| compound | case | theory | remark | result |
|---|---|---|---|---|
| gas-phase reaction Ru2O2F8 → 2 RuOF4 | - | r2SCAN+rVV10//PBE0-D3(BJ) | not checked against measurements | 298 K dissociation enthalpy 21.2 kJ/mol |
| bare W(110) | reaction Ti(NMe2)4 → Ti(NMe2)3* + NMe2* (dissociative adsorption), 1.13 nm² cell | transition-state theory on RPBE//r2SCAN+rVV10 | r2SCAN+rVV10 missed its lab check on barriers | log10 of the rate constant in s⁻¹ from the adsorbed state at 100 °C 6.1; log10 of the rate constant in s⁻¹ from the adsorbed state at 200 °C 7.6 |